Relaxed structures from a DFT study of these cases:
- a 2-atom Pt cluster on bare rutile TiO2(110)
- a single Pt adatom on bare rutile TiO2(110)
- a 3-atom Pt cluster on bare rutile TiO2(110)
- a 4-atom Pt cluster on bare rutile TiO2(110)
- a 5-atom Pt cluster on bare rutile TiO2(110)
- a 6-atom Pt cluster on bare rutile TiO2(110)

They can include metastable forms and reference structures, such as a clean host or a free molecule. Learned potentials proposed many of the starting structures, and made any amorphous part.

A slab (H12O78Pt4Ti36), relaxed in r2SCAN+rVV10 with the first 54 atoms held:
130
Lattice="10.9719 0 0 3.3121 10.4601 0 0 0 28.6" pbc="T T F"
H 0.693 0.504 2
H 3.074 2.247 2
H 5.455 3.991 2
H 7.836 5.734 2
H 10.216 7.477 2
H 12.597 9.221 2
H 6.2 1.511 2.433
O 2.484 1.582 2.391
O 4.865 3.325 2.391
H 8.581 3.255 2.433
H 10.962 4.998 2.433
O 7.245 5.068 2.391
H 2.371 6.741 2.433
O 9.626 6.812 2.391
H 4.751 8.485 2.433
O 12.007 8.555 2.391
H 7.132 10.228 2.433
O 3.415 10.298 2.391
O 6.676 0.872 3.001
O 9.057 2.615 3.001
O 11.438 4.358 3.001
O 2.846 6.102 3.001
O 5.227 7.845 3.001
O 7.608 9.588 3.001
Ti 0 0 4.27
Ti 5.486 0 4.27
O 9.032 0.152 4.27
O 4.321 1.591 4.27
Ti 2.381 1.743 4.27
Ti 7.867 1.743 4.27
O 11.413 1.895 4.27
O 6.701 3.335 4.27
Ti 4.761 3.487 4.27
Ti 10.247 3.487 4.27
O 2.821 3.639 4.27
O 9.082 5.078 4.27
Ti 1.656 5.23 4.27
Ti 7.142 5.23 4.27
O 5.202 5.382 4.27
O 11.463 6.822 4.27
Ti 4.037 6.973 4.27
Ti 9.523 6.973 4.27
O 7.583 7.125 4.27
O 2.871 8.565 4.27
Ti 6.417 8.717 4.27
Ti 11.903 8.717 4.27
O 9.964 8.869 4.27
O 5.252 10.308 4.27
O 6.676 0.872 5.538
O 9.057 2.615 5.538
O 11.438 4.358 5.538
O 2.846 6.102 5.538
O 5.227 7.845 5.538
O 7.608 9.588 5.538
O 2.402 1.733 6.296
O 4.78 3.474 6.296
O 7.164 5.219 6.283
O 9.58 6.988 6.313
O 11.888 8.679 6.314
O 3.331 10.447 6.283
Ti 1.182 0.831 7.432
Ti 6.009 4.366 7.432
O 8.632 0.714 7.533
O 4.739 1.031 7.535
O 11.016 2.435 7.529
Ti 3.597 2.596 7.457
O 7.127 2.777 7.541
O 2.433 4.18 7.523
O 9.513 4.497 7.546
O 4.818 5.93 7.529
Ti 8.429 6.143 7.456
O 7.179 7.684 7.532
O 3.306 7.986 7.546
Ti 13.042 9.521 7.457
O 5.666 9.741 7.541
Ti 6.697 0.861 7.637
Ti 9.076 2.604 7.635
Ti 11.458 4.335 7.637
Ti 2.873 6.083 7.636
O 11.894 6.244 7.601
Ti 5.242 7.831 7.634
O 9.562 9.428 7.589
Ti 7.622 9.572 7.637
Ti 10.74 7.826 7.711
O 0.036 0.011 8.816
O 2.399 1.74 8.841
O 4.772 3.478 8.841
O 7.135 5.209 8.816
O 9.469 6.917 8.826
O 11.988 8.761 8.827
O 6.663 0.932 9.521
O 9.075 2.6 9.538
O 11.489 4.268 9.522
O 2.927 6.033 9.521
O 5.247 7.83 9.537
O 7.565 9.626 9.521
O 11.478 6.814 10.535
O 9.985 8.853 10.539
Ti 2.407 1.74 10.625
Ti 4.769 3.47 10.625
Ti 7.159 5.218 10.594
Ti 3.33 10.45 10.594
Ti 1.66 5.241 10.849
O 9.128 0.162 10.919
O 9.022 5.045 10.911
O 7.556 7.046 10.918
Ti 9.549 6.969 10.869
O 2.935 8.621 10.911
Ti 11.912 8.699 10.87
Ti 8.831 10.43 10.851
O 4.319 1.607 10.972
Ti 7.891 1.781 10.963
O 11.48 1.866 10.989
O 6.67 3.34 10.982
Ti 10.261 3.428 10.965
O 2.859 3.6 10.98
O 5.223 5.319 10.988
Ti 4.104 6.954 10.964
Ti 6.388 8.716 10.962
O 5.269 10.349 10.982
O 6.75 0.759 12.084
O 9.074 2.605 12.075
O 11.398 4.449 12.084
O 2.786 6.174 12.084
O 5.244 7.835 12.075
O 7.703 9.495 12.084
Pt 10.473 6.104 13.115
Pt 12.463 7.557 13.113
Pt 8.999 8.111 13.114
Pt 10.989 9.565 13.116

A slab (H12O78Pt4Ti36, net moment 2 μB), relaxed in r2SCAN+rVV10 with the first 54 atoms held:
130
Lattice="10.9719 0 0 3.3121 10.4601 0 0 0 28.6" pbc="T T F"
H 0.693 0.504 2
H 3.074 2.247 2
H 5.455 3.991 2
H 7.836 5.734 2
H 10.216 7.477 2
H 12.597 9.221 2
H 6.2 1.511 2.433
O 2.484 1.582 2.391
O 4.865 3.325 2.391
H 8.581 3.255 2.433
H 10.962 4.998 2.433
O 7.245 5.068 2.391
H 2.371 6.741 2.433
O 9.626 6.812 2.391
H 4.751 8.485 2.433
O 12.007 8.555 2.391
H 7.132 10.228 2.433
O 3.415 10.298 2.391
O 6.676 0.872 3.001
O 9.057 2.615 3.001
O 11.438 4.358 3.001
O 2.846 6.102 3.001
O 5.227 7.845 3.001
O 7.608 9.588 3.001
Ti 0 0 4.27
Ti 5.486 0 4.27
O 9.032 0.152 4.27
O 4.321 1.591 4.27
Ti 2.381 1.743 4.27
Ti 7.867 1.743 4.27
O 11.413 1.895 4.27
O 6.701 3.335 4.27
Ti 4.761 3.487 4.27
Ti 10.247 3.487 4.27
O 2.821 3.639 4.27
O 9.082 5.078 4.27
Ti 1.656 5.23 4.27
Ti 7.142 5.23 4.27
O 5.202 5.382 4.27
O 11.463 6.822 4.27
Ti 4.037 6.973 4.27
Ti 9.523 6.973 4.27
O 7.583 7.125 4.27
O 2.871 8.565 4.27
Ti 6.417 8.717 4.27
Ti 11.903 8.717 4.27
O 9.964 8.869 4.27
O 5.252 10.308 4.27
O 6.676 0.872 5.538
O 9.057 2.615 5.538
O 11.438 4.358 5.538
O 2.846 6.102 5.538
O 5.227 7.845 5.538
O 7.608 9.588 5.538
O 2.414 1.72 6.296
O 4.792 3.46 6.297
O 7.181 5.208 6.29
O 9.577 6.965 6.314
O 11.904 8.676 6.311
O 3.339 10.428 6.287
Ti 1.201 0.811 7.431
Ti 6.024 4.345 7.434
O 8.636 0.698 7.52
O 11.025 2.434 7.504
Ti 3.608 2.585 7.459
O 2.441 4.169 7.5
O 4.818 5.921 7.507
Ti 8.426 6.131 7.482
O 7.184 7.673 7.508
Ti 13.058 9.514 7.473
O 4.747 1.02 7.56
Ti 9.09 2.584 7.648
O 7.136 2.77 7.569
Ti 11.467 4.313 7.622
O 9.515 4.496 7.586
Ti 2.887 6.066 7.63
O 11.894 6.234 7.595
Ti 5.256 7.812 7.62
O 3.312 7.982 7.567
O 9.575 9.422 7.568
O 5.671 9.735 7.565
Ti 6.706 0.84 7.652
Ti 10.757 7.804 7.655
Ti 7.642 9.558 7.668
O 10.984 0.046 8.813
O 2.399 1.743 8.841
O 4.775 3.471 8.844
O 7.109 5.239 8.82
O 9.464 6.978 8.841
O 11.975 8.731 8.831
O 6.704 0.867 9.536
O 9.118 2.525 9.533
O 11.54 4.239 9.513
O 2.938 5.981 9.506
O 5.295 7.784 9.524
O 7.615 9.557 9.528
O 11.5 6.753 10.519
Ti 2.42 1.718 10.625
Ti 4.807 3.434 10.63
Ti 7.162 5.199 10.604
Ti 3.323 10.452 10.596
O 9.043 5.004 10.767
Ti 1.702 5.157 10.819
Ti 9.647 6.864 10.831
O 2.996 8.614 10.781
Ti 11.984 8.64 10.838
O 10.107 8.843 10.8
Ti 4.132 6.951 10.945
Ti 6.397 8.715 10.946
O 5.274 10.33 10.949
O 9.121 0.086 11.01
O 4.318 1.582 10.965
Ti 7.889 1.692 11.001
O 11.499 1.854 11.009
O 6.693 3.329 10.954
Ti 10.239 3.387 10.951
O 2.877 3.586 11.018
O 5.215 5.292 11.003
O 7.561 7.016 11.016
Ti 8.887 10.407 10.951
O 2.744 6.265 12.044
O 6.706 0.812 12.071
O 9.074 2.604 12.074
O 11.378 4.44 12.072
O 5.234 7.841 12.062
O 7.694 9.464 12.089
Pt 8.661 7.686 12.908
Pt 12.401 7.517 13.065
Pt 10.467 5.895 13.253
Pt 10.48 8.156 14.528

A slab (H12O78Pt4Ti36), relaxed in PBEsol with the first 54 atoms held:
130
Lattice="10.9719 0 0 3.3121 10.4601 0 0 0 28.6" pbc="T T F"
H 0.693 0.504 2
H 3.074 2.247 2
H 5.455 3.991 2
H 7.836 5.734 2
H 10.216 7.477 2
H 12.597 9.221 2
H 6.2 1.511 2.433
O 2.484 1.582 2.391
O 4.865 3.325 2.391
H 8.581 3.255 2.433
H 10.962 4.998 2.433
O 7.245 5.068 2.391
H 2.371 6.741 2.433
O 9.626 6.812 2.391
H 4.751 8.485 2.433
O 12.007 8.555 2.391
H 7.132 10.228 2.433
O 3.415 10.298 2.391
O 6.676 0.872 3.001
O 9.057 2.615 3.001
O 11.438 4.358 3.001
O 2.846 6.102 3.001
O 5.227 7.845 3.001
O 7.608 9.588 3.001
Ti 0 0 4.27
Ti 5.486 0 4.27
O 9.032 0.152 4.27
O 4.321 1.591 4.27
Ti 2.381 1.743 4.27
Ti 7.867 1.743 4.27
O 11.413 1.895 4.27
O 6.701 3.335 4.27
Ti 4.761 3.487 4.27
Ti 10.247 3.487 4.27
O 2.821 3.639 4.27
O 9.082 5.078 4.27
Ti 1.656 5.23 4.27
Ti 7.142 5.23 4.27
O 5.202 5.382 4.27
O 11.463 6.822 4.27
Ti 4.037 6.973 4.27
Ti 9.523 6.973 4.27
O 7.583 7.125 4.27
O 2.871 8.565 4.27
Ti 6.417 8.717 4.27
Ti 11.903 8.717 4.27
O 9.964 8.869 4.27
O 5.252 10.308 4.27
O 6.676 0.872 5.538
O 9.057 2.615 5.538
O 11.438 4.358 5.538
O 2.846 6.102 5.538
O 5.227 7.845 5.538
O 7.608 9.588 5.538
O 2.402 1.734 6.301
O 4.78 3.476 6.301
O 7.162 5.217 6.285
O 9.589 6.992 6.315
O 11.883 8.673 6.317
O 3.336 10.45 6.285
Ti 1.195 0.818 7.439
Ti 6.02 4.351 7.439
Ti 8.437 6.137 7.44
Ti 13.048 9.513 7.44
O 8.632 0.716 7.53
O 4.74 1.03 7.534
O 11.015 2.437 7.532
Ti 3.609 2.582 7.457
O 7.128 2.775 7.542
O 2.431 4.184 7.524
O 9.513 4.496 7.543
O 4.817 5.933 7.532
O 7.178 7.685 7.53
O 3.309 7.986 7.544
O 5.668 9.741 7.542
Ti 6.706 0.851 7.642
Ti 9.085 2.602 7.624
Ti 11.467 4.324 7.642
Ti 2.881 6.071 7.642
O 11.894 6.245 7.607
Ti 5.242 7.822 7.625
O 9.563 9.428 7.594
Ti 7.63 9.562 7.643
Ti 10.752 7.811 7.732
O 0.039 0.013 8.817
O 2.401 1.743 8.845
O 4.77 3.477 8.845
O 7.133 5.208 8.817
O 9.459 6.909 8.821
O 11.999 8.77 8.822
O 6.661 0.932 9.525
O 9.076 2.6 9.538
O 11.494 4.268 9.527
O 2.927 6.029 9.527
O 5.248 7.831 9.538
O 7.567 9.629 9.525
O 11.476 6.817 10.5
O 9.986 8.852 10.51
Ti 2.413 1.749 10.629
Ti 4.76 3.468 10.629
Ti 7.158 5.218 10.595
Ti 3.333 10.45 10.595
O 9.131 0.163 10.918
O 9.02 5.045 10.91
Ti 12.613 5.266 10.86
O 7.556 7.045 10.917
Ti 9.54 6.967 10.855
O 2.935 8.624 10.911
Ti 11.918 8.709 10.855
Ti 8.843 10.415 10.861
O 4.321 1.605 10.982
Ti 7.888 1.796 10.955
O 11.482 1.868 10.999
O 6.667 3.34 10.992
Ti 10.263 3.415 10.955
O 2.858 3.603 10.99
O 5.221 5.317 10.999
Ti 4.115 6.948 10.956
Ti 6.376 8.723 10.955
O 5.271 10.353 10.992
O 6.765 0.756 12.09
O 9.074 2.606 12.069
O 11.382 4.454 12.091
O 2.785 6.193 12.09
O 5.245 7.836 12.069
O 7.705 9.478 12.09
Pt 10.474 6.103 13.074
Pt 12.459 7.556 13.074
Pt 9.002 8.117 13.079
Pt 10.986 9.57 13.079

A slab (H12O78Pt4Ti36), relaxed in rev-vdW-DF2 with the first 54 atoms held:
130
Lattice="10.9719 0 0 3.3121 10.4601 0 0 0 28.6" pbc="T T F"
H 0.693 0.504 2
H 3.074 2.247 2
H 5.455 3.991 2
H 7.836 5.734 2
H 10.216 7.477 2
H 12.597 9.221 2
H 6.2 1.511 2.433
O 2.484 1.582 2.391
O 4.865 3.325 2.391
H 8.581 3.255 2.433
H 10.962 4.998 2.433
O 7.245 5.068 2.391
H 2.371 6.741 2.433
O 9.626 6.812 2.391
H 4.751 8.485 2.433
O 12.007 8.555 2.391
H 7.132 10.228 2.433
O 3.415 10.298 2.391
O 6.676 0.872 3.001
O 9.057 2.615 3.001
O 11.438 4.358 3.001
O 2.846 6.102 3.001
O 5.227 7.845 3.001
O 7.608 9.588 3.001
Ti 0 0 4.27
Ti 5.486 0 4.27
O 9.032 0.152 4.27
O 4.321 1.591 4.27
Ti 2.381 1.743 4.27
Ti 7.867 1.743 4.27
O 11.413 1.895 4.27
O 6.701 3.335 4.27
Ti 4.761 3.487 4.27
Ti 10.247 3.487 4.27
O 2.821 3.639 4.27
O 9.082 5.078 4.27
Ti 1.656 5.23 4.27
Ti 7.142 5.23 4.27
O 5.202 5.382 4.27
O 11.463 6.822 4.27
Ti 4.037 6.973 4.27
Ti 9.523 6.973 4.27
O 7.583 7.125 4.27
O 2.871 8.565 4.27
Ti 6.417 8.717 4.27
Ti 11.903 8.717 4.27
O 9.964 8.869 4.27
O 5.252 10.308 4.27
O 6.676 0.872 5.538
O 9.057 2.615 5.538
O 11.438 4.358 5.538
O 2.846 6.102 5.538
O 5.227 7.845 5.538
O 7.608 9.588 5.538
O 2.403 1.733 6.313
O 4.78 3.474 6.313
O 7.167 5.222 6.299
O 9.581 6.992 6.331
O 11.885 8.68 6.333
O 3.329 10.447 6.3
Ti 1.172 0.842 7.451
Ti 3.588 2.61 7.48
O 2.433 4.181 7.543
Ti 6.004 4.38 7.451
Ti 8.43 6.154 7.48
Ti 13.032 9.524 7.481
O 8.632 0.715 7.558
O 4.74 1.03 7.556
O 11.017 2.437 7.551
O 7.128 2.776 7.564
O 9.512 4.498 7.57
O 4.816 5.93 7.551
O 11.893 6.245 7.623
O 7.178 7.684 7.556
O 3.306 7.988 7.57
O 9.563 9.428 7.613
O 5.667 9.741 7.564
Ti 6.689 0.87 7.664
Ti 9.069 2.606 7.662
Ti 11.451 4.344 7.665
Ti 2.867 6.093 7.664
Ti 5.243 7.839 7.66
Ti 10.731 7.839 7.749
Ti 7.616 9.583 7.665
O 0.039 0.014 8.851
O 2.401 1.742 8.879
O 4.771 3.477 8.879
O 7.132 5.207 8.851
O 9.469 6.92 8.867
O 11.986 8.761 8.868
O 6.659 0.932 9.561
O 9.076 2.602 9.577
O 11.492 4.272 9.56
O 2.923 6.032 9.56
O 5.246 7.831 9.576
O 7.567 9.63 9.56
Ti 7.16 5.22 10.634
O 11.477 6.815 10.601
O 9.985 8.854 10.605
Ti 3.33 10.45 10.634
Ti 2.406 1.74 10.67
Ti 4.77 3.471 10.67
Ti 1.664 5.233 10.898
Ti 9.549 6.969 10.936
Ti 11.913 8.701 10.938
Ti 8.827 10.438 10.901
O 9.125 0.163 10.961
O 4.32 1.605 11.035
Ti 7.892 1.782 11.015
O 11.479 1.869 11.044
O 6.67 3.339 11.038
Ti 10.259 3.428 11.015
O 2.857 3.603 11.04
O 9.026 5.045 10.952
O 5.22 5.32 11.042
Ti 4.106 6.955 11.012
O 7.556 7.049 10.96
O 2.934 8.618 10.951
Ti 6.387 8.715 11.012
O 5.27 10.349 11.036
O 6.757 0.753 12.148
O 9.073 2.606 12.138
O 11.391 4.456 12.147
O 2.784 6.183 12.148
O 5.244 7.836 12.136
O 7.704 9.487 12.149
Pt 10.471 6.096 13.207
Pt 12.48 7.554 13.199
Pt 8.983 8.114 13.201
Pt 10.992 9.572 13.21

A slab (H12O78Pt4Ti36, net moment 2 μB), relaxed in PBEsol with the first 54 atoms held:
130
Lattice="10.9719 0 0 3.3121 10.4601 0 0 0 28.6" pbc="T T F"
H 0.693 0.504 2
H 3.074 2.247 2
H 5.455 3.991 2
H 7.836 5.734 2
H 10.216 7.477 2
H 12.597 9.221 2
H 6.2 1.511 2.433
O 2.484 1.582 2.391
O 4.865 3.325 2.391
H 8.581 3.255 2.433
H 10.962 4.998 2.433
O 7.245 5.068 2.391
H 2.371 6.741 2.433
O 9.626 6.812 2.391
H 4.751 8.485 2.433
O 12.007 8.555 2.391
H 7.132 10.228 2.433
O 3.415 10.298 2.391
O 6.676 0.872 3.001
O 9.057 2.615 3.001
O 11.438 4.358 3.001
O 2.846 6.102 3.001
O 5.227 7.845 3.001
O 7.608 9.588 3.001
Ti 0 0 4.27
Ti 5.486 0 4.27
O 9.032 0.152 4.27
O 4.321 1.591 4.27
Ti 2.381 1.743 4.27
Ti 7.867 1.743 4.27
O 11.413 1.895 4.27
O 6.701 3.335 4.27
Ti 4.761 3.487 4.27
Ti 10.247 3.487 4.27
O 2.821 3.639 4.27
O 9.082 5.078 4.27
Ti 1.656 5.23 4.27
Ti 7.142 5.23 4.27
O 5.202 5.382 4.27
O 11.463 6.822 4.27
Ti 4.037 6.973 4.27
Ti 9.523 6.973 4.27
O 7.583 7.125 4.27
O 2.871 8.565 4.27
Ti 6.417 8.717 4.27
Ti 11.903 8.717 4.27
O 9.964 8.869 4.27
O 5.252 10.308 4.27
O 6.676 0.872 5.538
O 9.057 2.615 5.538
O 11.438 4.358 5.538
O 2.846 6.102 5.538
O 5.227 7.845 5.538
O 7.608 9.588 5.538
O 2.414 1.72 6.301
O 4.793 3.463 6.302
O 7.181 5.207 6.292
O 9.583 6.968 6.315
O 11.902 8.672 6.315
O 3.342 10.429 6.29
Ti 1.215 0.793 7.435
Ti 6.039 4.329 7.44
O 8.636 0.699 7.518
O 11.024 2.436 7.507
Ti 3.623 2.567 7.46
O 2.441 4.172 7.501
O 4.817 5.923 7.511
Ti 8.44 6.117 7.474
O 7.183 7.674 7.509
Ti 13.07 9.498 7.47
Ti 6.717 0.826 7.649
O 4.748 1.018 7.559
Ti 9.1 2.575 7.646
O 7.137 2.768 7.568
Ti 11.48 4.299 7.624
O 9.516 4.496 7.584
Ti 2.897 6.052 7.633
O 11.895 6.233 7.596
Ti 5.263 7.799 7.622
O 3.316 7.981 7.566
O 9.576 9.423 7.572
O 5.673 9.733 7.566
Ti 10.775 7.787 7.662
Ti 7.652 9.543 7.673
O 10.984 0.048 8.815
O 2.401 1.742 8.843
O 4.775 3.469 8.847
O 7.105 5.245 8.822
O 9.459 6.975 8.837
O 11.984 8.733 8.83
O 6.704 0.867 9.534
O 9.12 2.522 9.532
O 11.546 4.241 9.515
O 2.937 5.976 9.51
O 5.3 7.784 9.531
O 7.612 9.554 9.532
O 11.506 6.754 10.498
Ti 2.422 1.717 10.627
Ti 4.809 3.43 10.632
Ti 7.161 5.201 10.606
Ti 3.319 10.458 10.598
O 9.04 4.999 10.757
Ti 1.708 5.152 10.82
Ti 9.663 6.854 10.812
O 3.005 8.622 10.791
Ti 11.992 8.636 10.839
O 10.117 8.846 10.789
Ti 10.236 3.382 10.947
Ti 4.14 6.95 10.944
Ti 8.895 10.404 10.947
O 9.12 0.086 11.015
O 4.318 1.581 10.974
Ti 7.888 1.692 10.993
O 11.503 1.857 11.015
O 6.693 3.332 10.961
O 2.877 3.587 11.028
O 5.209 5.29 11.009
O 7.56 7.012 11.048
Ti 6.392 8.722 10.955
O 5.276 10.333 10.965
O 2.739 6.279 12.047
O 6.707 0.814 12.066
O 9.072 2.601 12.069
O 11.366 4.443 12.073
O 5.232 7.842 12.065
O 7.708 9.454 12.094
Pt 8.662 7.688 12.868
Pt 12.382 7.493 13.046
Pt 10.453 5.887 13.216
Pt 10.461 8.124 14.518

A slab (H12O78Pt4Ti36, net moment 2 μB), relaxed in rev-vdW-DF2 with the first 54 atoms held:
130
Lattice="10.9719 0 0 3.3121 10.4601 0 0 0 28.6" pbc="T T F"
H 0.693 0.504 2
H 3.074 2.247 2
H 5.455 3.991 2
H 7.836 5.734 2
H 10.216 7.477 2
H 12.597 9.221 2
H 6.2 1.511 2.433
O 2.484 1.582 2.391
O 4.865 3.325 2.391
H 8.581 3.255 2.433
H 10.962 4.998 2.433
O 7.245 5.068 2.391
H 2.371 6.741 2.433
O 9.626 6.812 2.391
H 4.751 8.485 2.433
O 12.007 8.555 2.391
H 7.132 10.228 2.433
O 3.415 10.298 2.391
O 6.676 0.872 3.001
O 9.057 2.615 3.001
O 11.438 4.358 3.001
O 2.846 6.102 3.001
O 5.227 7.845 3.001
O 7.608 9.588 3.001
Ti 0 0 4.27
Ti 5.486 0 4.27
O 9.032 0.152 4.27
O 4.321 1.591 4.27
Ti 2.381 1.743 4.27
Ti 7.867 1.743 4.27
O 11.413 1.895 4.27
O 6.701 3.335 4.27
Ti 4.761 3.487 4.27
Ti 10.247 3.487 4.27
O 2.821 3.639 4.27
O 9.082 5.078 4.27
Ti 1.656 5.23 4.27
Ti 7.142 5.23 4.27
O 5.202 5.382 4.27
O 11.463 6.822 4.27
Ti 4.037 6.973 4.27
Ti 9.523 6.973 4.27
O 7.583 7.125 4.27
O 2.871 8.565 4.27
Ti 6.417 8.717 4.27
Ti 11.903 8.717 4.27
O 9.964 8.869 4.27
O 5.252 10.308 4.27
O 6.676 0.872 5.538
O 9.057 2.615 5.538
O 11.438 4.358 5.538
O 2.846 6.102 5.538
O 5.227 7.845 5.538
O 7.608 9.588 5.538
O 2.417 1.716 6.313
O 4.795 3.457 6.314
O 7.185 5.206 6.306
O 9.58 6.966 6.332
O 11.902 8.674 6.329
O 3.34 10.425 6.304
O 8.638 0.697 7.541
Ti 1.19 0.824 7.451
O 11.027 2.433 7.523
Ti 3.599 2.599 7.482
O 2.442 4.168 7.518
Ti 6.016 4.362 7.455
O 4.818 5.918 7.526
Ti 8.421 6.145 7.503
O 7.185 7.672 7.529
Ti 13.046 9.525 7.496
O 4.749 1.017 7.588
O 7.138 2.767 7.597
Ti 11.46 4.323 7.647
O 9.516 4.495 7.614
O 11.894 6.233 7.62
O 3.313 7.982 7.594
O 9.577 9.42 7.591
O 5.672 9.732 7.593
Ti 6.698 0.851 7.683
Ti 9.083 2.589 7.681
Ti 2.88 6.077 7.656
Ti 5.252 7.822 7.651
Ti 10.747 7.82 7.687
Ti 7.635 9.567 7.701
O 10.983 0.05 8.85
O 2.4 1.744 8.879
O 4.774 3.47 8.883
O 7.106 5.24 8.857
O 9.462 6.98 8.881
O 11.974 8.732 8.868
O 11.546 4.236 9.549
O 2.941 5.974 9.542
O 6.708 0.861 9.578
O 9.124 2.52 9.574
O 5.302 7.775 9.566
O 7.617 9.549 9.569
Ti 7.166 5.194 10.646
O 11.505 6.748 10.571
Ti 3.323 10.453 10.638
Ti 2.423 1.711 10.67
Ti 4.813 3.426 10.675
O 9.05 5 10.809
O 3.002 8.607 10.82
Ti 1.713 5.143 10.86
Ti 9.65 6.864 10.879
Ti 11.996 8.624 10.893
O 10.111 8.839 10.857
O 4.323 1.571 11.02
O 6.7 3.323 11.005
Ti 10.241 3.383 11.006
Ti 4.138 6.942 10.999
Ti 6.399 8.71 11.002
O 5.277 10.324 11.005
Ti 8.89 10.404 11.004
O 9.123 0.08 11.071
Ti 7.893 1.684 11.056
O 11.504 1.853 11.068
O 2.882 3.58 11.082
O 5.216 5.285 11.062
O 7.564 7.012 11.083
O 6.708 0.809 12.137
O 9.076 2.602 12.14
O 11.38 4.439 12.135
O 2.741 6.264 12.105
O 5.232 7.839 12.128
O 7.702 9.455 12.156
Pt 8.658 7.674 12.982
Pt 12.41 7.519 13.146
Pt 10.477 5.878 13.33
Pt 10.475 8.137 14.634

A slab (H12O78Pt5Ti36, net moment 2 μB), relaxed in r2SCAN+rVV10 with the first 54 atoms held:
131
Lattice="10.9719 0 0 3.3121 10.4601 0 0 0 28.6" pbc="T T F"
H 0.693 0.504 2
H 3.074 2.247 2
H 5.455 3.991 2
H 7.836 5.734 2
H 10.216 7.477 2
H 12.597 9.221 2
H 6.2 1.511 2.433
O 2.484 1.582 2.391
O 4.865 3.325 2.391
H 8.581 3.255 2.433
H 10.962 4.998 2.433
O 7.245 5.068 2.391
H 2.371 6.741 2.433
O 9.626 6.812 2.391
H 4.751 8.485 2.433
O 12.007 8.555 2.391
H 7.132 10.228 2.433
O 3.415 10.298 2.391
O 6.676 0.872 3.001
O 9.057 2.615 3.001
O 11.438 4.358 3.001
O 2.846 6.102 3.001
O 5.227 7.845 3.001
O 7.608 9.588 3.001
Ti 0 0 4.27
Ti 5.486 0 4.27
O 9.032 0.152 4.27
O 4.321 1.591 4.27
Ti 2.381 1.743 4.27
Ti 7.867 1.743 4.27
O 11.413 1.895 4.27
O 6.701 3.335 4.27
Ti 4.761 3.487 4.27
Ti 10.247 3.487 4.27
O 2.821 3.639 4.27
O 9.082 5.078 4.27
Ti 1.656 5.23 4.27
Ti 7.142 5.23 4.27
O 5.202 5.382 4.27
O 11.463 6.822 4.27
Ti 4.037 6.973 4.27
Ti 9.523 6.973 4.27
O 7.583 7.125 4.27
O 2.871 8.565 4.27
Ti 6.417 8.717 4.27
Ti 11.903 8.717 4.27
O 9.964 8.869 4.27
O 5.252 10.308 4.27
O 6.676 0.872 5.538
O 9.057 2.615 5.538
O 11.438 4.358 5.538
O 2.846 6.102 5.538
O 5.227 7.845 5.538
O 7.608 9.588 5.538
O 2.411 1.73 6.294
O 4.786 3.474 6.301
O 7.166 5.21 6.286
O 9.575 6.983 6.3
O 11.897 8.679 6.315
O 3.335 10.439 6.28
Ti 1.203 0.802 7.418
Ti 8.428 6.138 7.431
O 8.636 0.707 7.521
O 4.742 1.024 7.548
O 11.025 2.439 7.519
Ti 3.588 2.614 7.457
O 2.437 4.177 7.519
Ti 6.03 4.336 7.451
O 4.808 5.929 7.522
O 7.182 7.679 7.519
Ti 13.037 9.528 7.492
O 5.669 9.734 7.549
Ti 9.109 2.582 7.606
O 7.131 2.781 7.554
Ti 11.456 4.342 7.633
O 9.508 4.494 7.55
Ti 2.878 6.093 7.628
O 11.893 6.244 7.588
Ti 5.255 7.801 7.62
O 3.315 7.983 7.561
O 9.561 9.425 7.577
Ti 7.631 9.574 7.649
Ti 6.684 0.861 7.666
Ti 10.767 7.847 7.687
O 0.046 0.012 8.802
O 2.413 1.734 8.841
O 4.774 3.474 8.849
O 7.095 5.258 8.829
O 9.473 6.919 8.812
O 11.977 8.744 8.827
O 6.672 0.919 9.524
O 9.096 2.561 9.517
O 11.514 4.287 9.514
O 2.923 6.005 9.527
O 7.575 9.592 9.531
O 5.279 7.797 9.551
O 9.993 8.811 10.545
Ti 2.437 1.708 10.622
Ti 4.797 3.441 10.636
Ti 7.146 5.232 10.611
O 11.512 6.811 10.613
Ti 3.323 10.445 10.582
Ti 9.67 6.842 10.748
O 9.034 5.008 10.751
Ti 1.737 5.192 10.836
O 9.136 0.164 10.868
Ti 7.913 1.781 10.93
Ti 10.27 3.401 10.927
O 2.933 8.626 10.875
Ti 8.878 10.333 10.914
O 4.337 1.594 10.98
O 11.5 1.861 10.963
O 6.691 3.348 10.974
O 2.87 3.591 11.003
O 5.2 5.307 11.009
Ti 4.111 6.981 10.979
Ti 6.384 8.728 10.959
Ti 11.913 8.74 11.004
O 5.277 10.338 10.982
O 7.582 7.029 11.085
O 9.084 2.616 12.05
O 6.8 0.763 12.085
O 11.406 4.4 12.071
O 2.736 6.24 12.095
O 5.226 7.853 12.085
O 7.7 9.468 12.081
Pt 8.723 7.602 12.924
Pt 10.803 9.593 13.124
Pt 12.431 7.493 13.2
Pt 10.515 5.793 13.266
Pt 10.382 7.761 14.868
